DFT results

Task: estimate the GGA-PBE result for LaAsTe3 (P21/m) (+3% uniaxial strain along [100], other dimensions held).
Answer: calculated band gap 0.00 eV

Task: estimate the rSCAN result for Ag₃Pd₃Sn₂ (Pmm2) ((100) in-plane biaxial strain of -2.4%).
Answer: calculated band gap 0.00 eV

Task: estimate the PBE0 result for Al4TeSe2S (P3m1) (on the lattice of Ga4TeSe2S).
Answer: calculated band gap 2.03 eV

Task: estimate the PBE0@PBE result for GeO₈Si₃ (P3).
Answer: calculated band gap 7.50 eV

Task: estimate the GGA-PBE result for AlCo₂CuO₄ (C2/m) ((001) in-plane biaxial strain of +1%).
Answer: calculated band gap 0.00 eV

Q: What does HSE06 give for Bi₃K₅Sr₂ (I4/mmm)?
A: The calculated band gap is 0.47 eV.

Q: What does HSE06@PBE give for Ba3HfSn2O9 (P4/mmm)?
A: The calculated band gap is 3.27 eV.

Q: What does rev-vdW-DF2 give for Mn₂Sb₂Te₅ (P-3m1) ((10-11)-layered antiferromagnetic order) (remark: doubtful: the gap is so narrow that the bands may be crossed or inverted)?
A: The calculated band gap is 0.09 eV.

Q: What does HSE03 give for GeO₆PbTi₂ (I4mm) ((001) in-plane biaxial strain of -3%)?
A: The calculated band gap is 2.83 eV.

Task: estimate the r²SCAN result for O₉Pb₃Ti₂Zr (Pmm2) (+3% biaxial strain parallel to (010), zero out-of-plane strain).
Answer: calculated band gap 2.51 eV

Task: estimate the TPSS result for MgO₂Zn (Cm) (Cm atomic arrangement with 56% mixed pairs).
Answer: calculated band gap 2.01 eV
In the lab, Mg0.5Zn0.5O (alloy) shows a band gap of 4.5 eV (film).

Q: What does HSE06 give for BN (Fmm2) (3 GPa)?
A: The calculated band gap is 4.21 eV.
Experimentally, BN (phase not stated) at ambient pressure has a band gap of 6.4 eV (300 K, indirect).

Q: What does WC give for GePbSi₁₄ (P-42m) (uniaxial strain ε = +0.8% along [001])?
A: The calculated band gap is 0.00 eV.

Task: estimate the PBE0 result for t-O₂Zr.
Answer: calculated band gap 6.49 eV
Experiment gives it a band gap of 5.8 eV (tetragonal).

Q: What does GGA-PBE give for AlAsCo₂La₂ (P4mm) ((001) in-plane biaxial strain of +1%)?
A: The calculated band gap is 0.00 eV.

Q: What does GGA-PBE give for Cu₄In₃Sn (Pmm2) (uniaxial strain ε = -2% along [100])?
A: The calculated band gap is 0.00 eV.